DFT results

Task: estimate the HSEsol result for a 2D sheet of ZrSSe (bilayer, 180° twist, S on top of S).
Answer: calculated min. direct gap 1.933 eV

Q: What does rev-vdW-DF2 give for a 2D sheet of MoTe2 (two monolayers in the same orientation, tellurium above tellurium)?
A: The calculated bandgap energy is 1.07 eV.

Task: estimate the DFT-PBEsol result for MnCoPt2Pd2Ni2 [Pmmm] (1 + 1 superlattice).
Answer: density of states N(E) averaged over approximately E_F ± 0.4 eV 1.159 states/eV per atom, near-E_F spin polarization -37.36 % and largest atomic spin magnetic moment 3.580 μB

Task: estimate the DFT-r2SCAN result for a 2D sheet of WSeTe (bilayer, one layer rotated by 180°, Se at the hollow site) (remark: doubtful).
Answer: electron affinity (EA) 3.20 eV

Q: What does DFT-PBE give for Ni2AgCuSn4 [P2/m]?
A: The V/N is 20.0 Å³ per atom.

Q: What does DFT-HSE06 give for orthorhombic MnPtTe2 [Pmma, #51]?
A: The total magnetic moment per atom is 0.95 Bohr magnetons per atom.

Q: What does DFT-PBE give for tetragonal InBSb2 [P-4m2, #115]?
A: The V/N is 26.5 Å³ per atom.

Task: estimate the PBE+D3(BJ) result for a 2D sheet of ScSbSe2Te (parallel bilayer, Te-on-Sb stacking).
Answer: lattice parameter a 3.979 Å, average nearest-neighbor distance 2.799 Å, geometric thickness (center to center of the outermost atoms) 16.58 Å and interlayer separation d (center to center) 9.809 Å

Task: estimate the SevenNet-0 (machine-learned potential) result for orthorhombic RbLaHf2O6 [Amm2, #38].
Answer: enthalpy of formation -3.31 eV/atom

Task: estimate the DFT-r2SCAN result for Ge3Sn [P3m1].
Answer: V/N 25.8 Å³ per atom

Task: estimate the SevenNet-0 (machine-learned potential) result for trigonal ZrWN2 [P-3m1, #164].
Answer: polycrystalline shear modulus in the Voigt-Reuss-Hill approximation 91.83 GPa, Young's modulus (Voigt–Reuss–Hill average) 254.6 GPa, elastic tensor component C11 497.1 GPa, elastic tensor component C12 310.1 GPa, elastic tensor component C13 268.9 GPa and elastic tensor component C33 691.6 GPa

Q: What does DFT (LDA) give for ZrSnS2Se2 [P2221] (2 + 2 superlattice) (remark: doubtful)?
A: The harmonic mean of the directional hole effective masses is 1.487 m_0.

Task: estimate the WC result for rhombohedral Cs2Cd2Br3Cl3 [R-3m, #166] (superlattice period 1 + 1).
Answer: calculated bandgap energy 0.89 eV

Task: estimate the DFT-r2SCAN result for rhombohedral Ba2TaSnO6 [R-3m, #166] (superlattice period 2 + 2).
Answer: calculated bandgap energy 0.00 eV

Q: What does GLLB-SC give for monoclinic Sn2S3Te [C2, #5]?
A: The calculated bandgap energy is 2.81 eV.

Task: estimate the SevenNet-l3i5 (machine-learned potential) result for trigonal PdTeSe [P3m1, #156].
Answer: enthalpy of formation -0.31 eV/atom